Computed values

When thermal ALD of CuAl2 on Al-terminated θ-CuAl2(001) from Cu(hfac)(vtms), then AlH3(N(CH3)3) (doses: 10 Pa for 2 s then 100 Pa for 10 s, with 5 s purges, hfac: hexafluoroacetylacetonate, vtms: vinyltrimethylsilane, SiC5H12) is calculated with a mean-field microkinetic model on optB88-vdW//rev-vdW-DF2 (worse than guessing on published processes) (remark: this model missed its lab check; the model has no sink for the precursor's carbon, so any that stays limits growth; some by-products' volatility is assumed; saturation is unsure, as dense layers rebuild the surface; the cycles deposit an excess of the co-reactant's metal, with solid Al2O3 favoured; the co-reactant alone keeps depositing its own metal), the net Cu GPC at 200 °C is 0.0071 atoms/nm² and the net Cu GPC at 300 °C is 0.044 atoms/nm².
When AB-type thermal ALD of Cu on Cu(111) (A = [CuCl]3, B = H2O) (doses: 10 Pa for 2 s then 100 Pa for 10 s, with 5 s purges) is calculated with a mean-field microkinetic model on r2SCAN+rVV10//rev-vdW-DF2 (worse than guessing on published processes) (remark: this model missed its lab check; growth may be false or begin too cold, as the functionals may put it too far downhill; saturation is unsure, as dense layers rebuild the surface; no growth of Cu, with solid CuO favoured), the net Cu GPC at 400 °C is 0.053 atoms/nm².